Simulation summary

Q: What does SevenNet-l3i5 (machine-learned potential) give for KYIn2I6 (R3)?
A: The shear modulus (VRH average) is 1.83 GPa, the aggregate Young's modulus Y (VRH) is 4.85 GPa, the single-crystal elastic constant C11 is 7.93 GPa, the single-crystal elastic constant C12 is 4.56 GPa, the single-crystal elastic constant C13 is 3.64 GPa and the single-crystal elastic constant C33 is 4.46 GPa.

Q: What does PET-OMat-S (machine-learned potential) give for MgPd4Zn2Ga (Amm2)?
A: The shear modulus (VRH average) is 41.42 GPa, the aggregate Young's modulus Y (VRH) is 112.1 GPa, the maximum phonon frequency at Γ (simulation cell) is 284.1 cm⁻¹, the energy per atom referenced to the P4/mmm atomic arrangement is 3.630 meV atom⁻¹, the ν_VRH is 0.353 and the speed of sound (longitudinal, polycrystalline) is 4.486 km/s.

Q: What does PET-OMat-S (machine-learned potential) give for MnFe8Pd2Ni (Pmm2)?
A: The shear modulus (VRH average) is 57.89 GPa, the aggregate Young's modulus Y (VRH) is 150.3 GPa, the ν_VRH is 0.298, the speed of sound (longitudinal, polycrystalline) is 4.801 km/s, the isotropic aggregate V_S is 2.575 km/s and the θ_D from the mean sound velocity is 371.3 K.

Q: What does PET-OMat-S (machine-learned potential) give for Mo4Fe (I4/m)?
A: The shear modulus (VRH average) is 85.39 GPa, the aggregate Young's modulus Y (VRH) is 226.1 GPa, the single-crystal elastic constant C11 is 331.2 GPa, the single-crystal elastic constant C12 is 150.9 GPa, the single-crystal elastic constant C13 is 153.0 GPa and the single-crystal elastic constant C33 is 348.9 GPa.

Task: estimate the SevenNet-0 (machine-learned potential) result for CoPd7 (Fm-3m) (at the lattice parameters of CoFe7).
Answer: shear modulus (VRH average) 60.38 GPa, aggregate Young's modulus Y (VRH) 170.3 GPa, single-crystal elastic constant C11 331.3 GPa, single-crystal elastic constant C12 310.0 GPa, single-crystal elastic constant C44 153.9 GPa and ν_VRH 0.410

Task: estimate the SG4 result for Ba2SnO4 (dibarium stannate) (Fddd).
Answer: shear modulus (VRH average) 19.91 GPa, aggregate Young's modulus Y (VRH) 54.22 GPa, ν_VRH 0.362, speed of sound (longitudinal, polycrystalline) 4.097 km/s and isotropic aggregate V_S 1.907 km/s

Q: What does PET-OMat-S (machine-learned potential) give for UIn (P4/mmm)?
A: The shear modulus (VRH average) is 47.07 GPa, the aggregate Young's modulus Y (VRH) is 112.7 GPa, the single-crystal elastic constant C11 is 119.1 GPa, the single-crystal elastic constant C12 is 19.27 GPa, the single-crystal elastic constant C13 is 34.50 GPa and the single-crystal elastic constant C33 is 149.5 GPa.

Q: What does MACE-MPA-0 (machine-learned potential) give for V4AuAlGe2 (P-6m2)?
A: The shear modulus (VRH average) is 31.69 GPa, the aggregate Young's modulus Y (VRH) is 88.73 GPa, the single-crystal elastic constant C11 is 183.8 GPa, the single-crystal elastic constant C12 is 154.7 GPa, the single-crystal elastic constant C13 is 94.86 GPa and the single-crystal elastic constant C33 is 275.9 GPa.

Q: What does MACE-MPA-0 (machine-learned potential) give for LaMnAl (Imma)?
A: The shear modulus (VRH average) is 31.72 GPa, the aggregate Young's modulus Y (VRH) is 82.52 GPa, the ν_VRH is 0.301, the speed of sound (longitudinal, polycrystalline) is 4.365 km/s, the isotropic aggregate V_S is 2.330 km/s and the θ_D from the mean sound velocity is 281.2 K.

Q: What does PET-OMAD-S (machine-learned potential) give for ZrPdSn (Pnma)?
A: The shear modulus (VRH average) is 35.95 GPa, the aggregate Young's modulus Y (VRH) is 98.21 GPa, the ν_VRH is 0.366, the speed of sound (longitudinal, polycrystalline) is 4.314 km/s, the isotropic aggregate V_S is 1.983 km/s and the θ_D from the mean sound velocity is 248.6 K.

Task: estimate the PET-MAD-S 1.6 (machine-learned potential) result for Y3CuAg2Mg3 (P-62m).
Answer: shear modulus (VRH average) 17.36 GPa, aggregate Young's modulus Y (VRH) 47.11 GPa, single-crystal elastic constant C11 77.49 GPa, single-crystal elastic constant C12 37.70 GPa, single-crystal elastic constant C13 52.13 GPa and single-crystal elastic constant C33 57.02 GPa

Task: estimate the PET-OMAD-S (machine-learned potential) result for Sc3Ga2Al3As8 (Cmm2).
Answer: shear modulus (VRH average) 12.69 GPa, aggregate Young's modulus Y (VRH) 35.68 GPa, ν_VRH 0.406, speed of sound (longitudinal, polycrystalline) 4.458 km/s, isotropic aggregate V_S 1.776 km/s and θ_D from the mean sound velocity 205.9 K

Q: What does PET-MAD-S 1.6+D3(BJ) (machine-learned potential) give for C6H22Br4N2Sn (P-1)?
A: The shear modulus (VRH average) is 6.31 GPa, the aggregate Young's modulus Y (VRH) is 16.08 GPa and the ν_VRH is 0.275.

Task: estimate the PET-MAD-S 1.6 (machine-learned potential) result for SrGeH6 (R-3m).
Answer: shear modulus (VRH average) 19.92 GPa, aggregate Young's modulus Y (VRH) 50.95 GPa, single-crystal elastic constant C11 71.78 GPa, single-crystal elastic constant C12 20.01 GPa, single-crystal elastic constant C13 11.27 GPa and single-crystal elastic constant C33 123.4 GPa

Task: estimate the MACE-MPA-0 (machine-learned potential) result for CoVAl (I4mm).
Answer: shear modulus (VRH average) 81.19 GPa, aggregate Young's modulus Y (VRH) 208.9 GPa, single-crystal elastic constant C11 240.2 GPa, single-crystal elastic constant C12 101.6 GPa, single-crystal elastic constant C13 137.9 GPa and single-crystal elastic constant C33 237.5 GPa

Task: estimate the PET-MAD-S 1.6 (machine-learned potential) result for MgCd2Hg2Se5 (C2221).
Answer: shear modulus (VRH average) 14.67 GPa, aggregate Young's modulus Y (VRH) 39.87 GPa, maximum phonon frequency at Γ (simulation cell) 294.0 cm⁻¹, energy per atom referenced to the I-4m2 atomic arrangement 3.110 meV atom⁻¹, ν_VRH 0.359 and speed of sound (longitudinal, polycrystalline) 3.318 km/s

Task: estimate the PET-OMat-S (machine-learned potential) result for Zr2Ta2NbCo (C2/m).
Answer: shear modulus (VRH average) 54.95 GPa, aggregate Young's modulus Y (VRH) 147.2 GPa, ν_VRH 0.339, speed of sound (longitudinal, polycrystalline) 4.689 km/s, isotropic aggregate V_S 2.314 km/s and θ_D from the mean sound velocity 291.0 K

Q: What does PET-OMAD-S (machine-learned potential) give for NaCu2LaSb2 (P-3m1)?
A: The shear modulus (VRH average) is 27.22 GPa, the aggregate Young's modulus Y (VRH) is 66.16 GPa, the single-crystal elastic constant C11 is 124.4 GPa, the single-crystal elastic constant C12 is 41.34 GPa, the single-crystal elastic constant C13 is 19.44 GPa and the single-crystal elastic constant C33 is 30.15 GPa.

Q: What does EAM (force field) give for Ti3MoCo4 (R-3m)?
A: The shear modulus (VRH average) is 40.51 GPa, the aggregate Young's modulus Y (VRH) is 110.7 GPa, the single-crystal elastic constant C11 is 232.3 GPa, the single-crystal elastic constant C12 is 105.1 GPa, the single-crystal elastic constant C13 is 76.31 GPa and the single-crystal elastic constant C33 is 258.9 GPa.

Q: What does PET-MAD-S 1.6 (machine-learned potential) give for BaAlSiF (P4/nmm)?
A: The shear modulus (VRH average) is 32.19 GPa, the aggregate Young's modulus Y (VRH) is 80.17 GPa, the single-crystal elastic constant C11 is 105.5 GPa, the single-crystal elastic constant C12 is 29.63 GPa, the single-crystal elastic constant C13 is 35.88 GPa and the single-crystal elastic constant C33 is 66.93 GPa.

Task: estimate the MACE-MPA-0 (machine-learned potential) result for B2AsN (P-4m2) (remark: doubtful: it relaxed to a cell whose proportions differ from the given one's by over 8%).
Answer: shear modulus (VRH average) 141.6 GPa, aggregate Young's modulus Y (VRH) 356.4 GPa, single-crystal elastic constant C11 359.6 GPa, single-crystal elastic constant C12 142.3 GPa, single-crystal elastic constant C13 194.7 GPa and single-crystal elastic constant C33 477.3 GPa

Task: estimate the EAM (force field) result for Fe2CoNi (P-6m2).
Answer: shear modulus (VRH average) 45.90 GPa, aggregate Young's modulus Y (VRH) 124.8 GPa, single-crystal elastic constant C11 215.6 GPa, single-crystal elastic constant C12 153.6 GPa, single-crystal elastic constant C13 76.81 GPa and single-crystal elastic constant C33 286.7 GPa

Q: What does SOGGA11 give for MgZrSe2 (P63/mmc)?
A: The shear modulus (VRH average) is 49.58 GPa, the aggregate Young's modulus Y (VRH) is 125.0 GPa, the single-crystal elastic constant C11 is 138.4 GPa, the single-crystal elastic constant C12 is 48.67 GPa and the single-crystal elastic constant C13 is 63.54 GPa.

Task: estimate the rVV10 result for CBrN (R3m) (on the lattice of CIN).
Answer: shear modulus (VRH average) 3.15 GPa, aggregate Young's modulus Y (VRH) 7.34 GPa, single-crystal elastic constant C11 4.40 GPa, single-crystal elastic constant C12 0.84 GPa and single-crystal elastic constant C13 -1.00 GPa